Task: estimate the DFT-r2SCAN result for Heusler InCu₂Lu (Fm3̄m).
Answer: Tc using a Morel–Anderson pseudopotential μ* of 0.10 0.11 K and Tc using a Morel–Anderson pseudopotential μ* of 0.16 0.00 K

Q: What does r²SCAN+U+rVV10 and HSE06 give for CoSb2S2O4F12 (P-1)?
A: The optical dielectric constant is 2.19, the ε_ion is 2.03, the refractive index is 1.48, the birefringence δ is 0.058, the normal-incidence reflectance below the band gap is 0.037 and the electronic polarizability is 20.7 Å³ per formula unit.

Task: estimate the DFT-HSE06 result for free carriers (electrons) in Pt₃DyB (P4mm).
Answer: highest power factor normalised by the relaxation time at room temperature 0.051 ×10¹⁰ W/(m K² s), highest power factor normalised by the relaxation time at 600 K 0.10 ×10¹⁰ W/(m K² s) and highest power factor normalised by the relaxation time at 900 K 0.17 ×10¹⁰ W/(m K² s)

Task: estimate the r²SCAN+rVV10 result for C4H4CdN10 (Pbcn).
Answer: heat capacity per unit mass at constant volume and 298 K 0.680 J/g·K

Q: What does HSE06 + spin-orbit coupling give for PdRuHf₂Sb₂ (I4̄2d)?
A: The intrinsic a-axis conductivity normalised by the relaxation time τ at 600 K is 0.00017 ×10¹⁸ per Ω m s, the intrinsic a-axis conductivity normalised by the relaxation time τ at 900 K is 0.012 ×10¹⁸ per Ω m s, the undoped electrical conductivity over relaxation time along the c axis at 600 K is 0.00014 ×10¹⁸ per Ω m s and the undoped electrical conductivity over relaxation time along the c axis at 900 K is 0.0097 ×10¹⁸ per Ω m s.

Task: estimate the r²SCAN+rVV10 and r²SCAN result for GeSeS (P2₁/c).
Answer: electron Fröhlich parameter αe 0.646, electron polaron binding energy 22 meV, effective mass of the electron polaron 0.69 m_0, Frohlich coupling strength for holes 0.697, polaron binding energy Ep (holes) 24 meV and m_pol (holes) 0.81 m_0

Q: What does DFT-r2SCAN give for YBO₃ (P1̄) (T/K = 300)?
A: The median mean free path Λ of thermal energy carriers is 17 nm, the median group speed of heat-conducting phonon modes is 3.3 km s⁻¹ and the thermal-conductivity-weighted median phonon lifetime is 3.9 ps.

Q: What does DFT-r2SCAN give for Y(SeO3)F (P21/c)?
A: The mean force-constant self-term for Y is 222 N/m, the mean force-constant self-term for Se is 547 N/m, the mean force-constant self-term for O is 224 N/m and the mean force-constant self-term for F is 109 N/m.